DFT results

Calculations on the O-transfer step from adsorbed O3 to the Ru(10-15) surface, O3* → O2* + O* with RPBE//rev-vdW-DF2 (remark: it probably has a faster way to split; no saddle, as the path falls straight to the products; further bonds break past the saddle) yield an energy of the proposed path's top above the adsorbed reactant of 0.33 eV and an energy of the proposed path's top relative to the gas-phase reactant of -3.00 eV.
Calculations on the reaction MoCp2Cl2* → Mo(cyclo[CCHCHCHCH])CpCl2* + H* on Mo(110) with RPBE//rev-vdW-DF2 (remark: it probably has a faster way to split; no saddle, as the path falls straight to the products; further bonds break past the saddle) yield an energy of the proposed path's top above the adsorbed reactant of 0.20 eV and an energy of the proposed path's top relative to the gas-phase reactant of -0.72 eV.